DFT results

Within rev-vdW-DF2, N(CH₃)₂ on Al/Ni-terminated NiAl(110) in the presence of preadsorbed oxygen (6.4 × 10¹⁴ atoms/cm²) (surface cell area 0.94 nm²) (remark: the search may have missed a lower arrangement of the layer) is found to have a nearest surface Al distance from adsorbate N of 2.02 Å, a r_max(C–H), adsorbate-internal bonds of 1.10 Å and a r_max(C–N), adsorbate-internal bonds of 1.49 Å.

Within r2SCAN+rVV10, SiH3(NEt2) adsorbed on amorphous Al2O3 with 7.2 OH per nm² (molecularly adsorbed at 0.90 per nm²) (remark: one small patch, and a learned potential made the glass; the surface is metastable, as it has a lower form) is found to have a minimum N-Al distance between adsorbate N and surface Al of 2.12 Å, a largest Si-N bond length change upon adsorption of 0.087 Å, a largest C-N bond length change upon adsorption of 0.053 Å and a largest Si-H bond length change upon adsorption of -0.010 Å.